Computed values

Calculations on Y8CuAg2 (space group C2/m) with DFT-r2SCAN yield a ρλ along the worst axis of 33.8 ×10⁻¹⁶ Ω m² and a spin polarization P of the electric current of 2 %.

With DFT-r2SCAN, we obtain for Cr₅CoRh₆ (space group #71) a ρλ along the worst axis of 14.4 ×10⁻¹⁶ Ω m².

With DFT-r2SCAN, we obtain for Hf3Se4 (space group P63/m) a ρλ along the worst axis of 80.2 ×10⁻¹⁶ Ω m².

With DFT-r2SCAN, we obtain for VPd14Zn (space group P4/mmm) a ρλ along the worst axis of 13.9 ×10⁻¹⁶ Ω m² and a spin polarization P of the electric current of -13 %.

Calculations on BaMgIn (space group Imm2) with DFT-r2SCAN yield a ρλ along the worst axis of 41.1 ×10⁻¹⁶ Ω m² and a spin polarization P of the electric current of 28 %.

With DFT-r2SCAN, we obtain for LiCm₂IrO₆ (space group #14) a ρλ along the worst axis of 372 ×10⁻¹⁶ Ω m² and a spin polarization P of the electric current of 100 %.

Calculations on GeV₂S₄ (space group #12) with DFT-r2SCAN yield a ρλ along the worst axis of 329 ×10⁻¹⁶ Ω m².

Calculations on TiPdSb (space group #189) with DFT-r2SCAN yield a ρλ along the worst axis of 155 ×10⁻¹⁶ Ω m².

Calculations on BaPt₄Sn₂ (space group #140) with DFT-r2SCAN yield a ρλ along the worst axis of 23.7 ×10⁻¹⁶ Ω m².

Calculations on YAgCuTe3 (space group P21/m) with r2SCAN+rVV10 yield a ρλ along the worst axis of 81.3 ×10⁻¹⁶ Ω m².

Calculations on Sc2TiAl9 (space group P4/mmm) with DFT-r2SCAN yield a ρλ along the worst axis of 17.5 ×10⁻¹⁶ Ω m².

With r2SCAN+U, we obtain for SrCa₅Mn₄Ga₂O₁₆ (space group #6) a ρλ along the worst axis of 136 ×10⁻¹⁶ Ω m² and a spin polarization P of the electric current of 100 %.

Calculations on LaFe₂Al₂B (space group #123) with DFT-r2SCAN yield a ρλ along the worst axis of 50.2 ×10⁻¹⁶ Ω m².

Calculations on Sc2TeSe (space group P63/mmc) with DFT-r2SCAN yield a ρλ along the worst axis of 66.0 ×10⁻¹⁶ Ω m².

With r2SCAN+rVV10, we obtain for Ca3Rh2Bi4 (space group C2/m) a ρλ along the worst axis of 62.8 ×10⁻¹⁶ Ω m².

Calculations on BaPdP₂ (space group #63) with DFT-r2SCAN yield a ρλ along the worst axis of 61.3 ×10⁻¹⁶ Ω m².